At the revTPSS level, Ca2YZn3 (space group P4/mmm, #123) shows a N(E) within ~0.2 eV of EF of 0.735 states/eV per atom.
According to PBEsol, CsPbBr3 (space group I4/mcm, #140) has a ΔEf of -1.42 eV atom⁻¹.
At the r2SCAN+D3(BJ) level, CsNbO3 (space group R3m, #160) (at the lattice parameters of TlNbO3) shows a theoretical Eg^dir of 3.236 eV.
According to HISS, VMnAl (space group I4mm, #107) has a single-crystal elastic constant C13 of 112.8 GPa, a single-crystal elastic constant C33 of 306.2 GPa, a single-crystal elastic constant C44 of 153.8 GPa, a ν_VRH of 0.213, an aggregate compressional wave velocity VP of 8.068 km/s and an aggregate shear-wave velocity VS of 4.872 km/s.
At the PBEsol+SOC level, CdMnP (space group P4/nmm) shows a N(E) within ~0.2 eV of EF of 0.611 states/eV per atom, a maximum atom-resolved spin moment of 3.113 Bohr magnetons and a largest absolute orbital contribution to an atom's magnetic moment of 0.020 Bohr magnetons.
At the PBEsol level, HfRh2Pd (space group P4/mmm, #123) shows a Debye temperature from elastic constants of 394.5 K.
At the PBEsol level, TiNbP2 (space group R3m, #160) shows a ΔEf of -1.10 eV atom⁻¹.
At the PBEsol level, Ga2AlNAs2 (space group I-4m2, #119) (under 5 GPa) shows a mean atomic volume of 17.5 Å^3/atom.
According to PBEsol, In4Bi (space group P-3m1, #164) (uniaxially strained by -0.8% along [1-100]) has a N(E) within ~0.2 eV of EF of 0.432 states/eV per atom, a total energy per atom referenced to zero strain of 0.167 meV/atom and a uniaxial stress (+ tensile, − compressive) of -0.191 GPa.
At the HSE06 level, InAlN2 (space group P3m1, #156) (under 2.5 GPa) shows a mean atomic volume of 12.7 Å^3/atom.
At the PET-MAD-S 1.6 (machine-learned potential) level, NbMo3 (space group P4/mmm, #123) shows a highest Gamma-point phonon wavenumber of the calculated cell of 230.3 cm^-1.
According to optB88-vdW, CuAuCdSiTe4 (space group I-4, #82) has a mean atomic volume of 30.8 Å^3/atom.
At the AM05 level, ZrHf3C4 (space group Pmmm, #47) shows a ΔEf of -0.97 eV atom⁻¹.
According to HSE06, Pb3CGe2 (space group I-4m2, #119) has a theoretical band gap Eg of 0.00 eV.
At the mBEEF level, SrSnHgO2Cl2 (space group Cm, #8) shows a mean atomic volume of 22.6 Å^3/atom.
According to r2SCAN, AuZn2Ge (space group P63/mmc, #194) has a crystal density of 9.547 g/cm³, an average nearest-neighbor distance of 2.588 angstrom, a length of lattice vector a of 4.554 angstrom, a unit cell dimension c of 7.753 angstrom and an average of the 11 shortest interatomic distances from the Au site of 2.786 angstrom.
At the PET-OMat-S (machine-learned potential) level, Cs4Na2Li2TeSe3 (space group Fmm2, #42) shows an aggregate shear-wave velocity VS of 1.400 km/s and a Debye temperature from elastic constants of 143.3 K.
At the rVV10 level, Hg4TeSe3 (space group Pm) shows a bulk modulus of 24 GPa.
According to PBEsol, YAg2Al3 (space group P6/mmm) (remark: without LO-TO splitting) has a highest-frequency Γ mode without LO–TO splitting of 431 cm^-1.
At the BEEF-vdW level, Hf2TiTe6 (space group C2/m, #12) shows a ΔEf of -0.75 eV atom⁻¹.
According to SCAN, BeCd4STe4 (space group Imm2, #44) (remark: doubtful: it includes the strain energy of another functional's geometry) has a ΔE_mix vs. Imm2 Be5STe4 and Imm2 Cd5STe4 of 57.61 meV/atom.
At the r2SCAN level, IrPdCuGa (space group F-43m, #216) (under 5 GPa) shows a theoretical band gap Eg of 0.00 eV.
According to rev-vdW-DF2, K4H4Te3S (space group P1, #1) has a CBM effective mass of 0.19 m_0.
At the PET-OMAD-S (machine-learned potential) level, TaPtGa (space group F-43m, #216) (uniaxially strained by -1% along [110]) shows a total energy per atom referenced to zero strain of 1.052 meV/atom and a uniaxial stress (+ tensile, − compressive) of -1.861 GPa.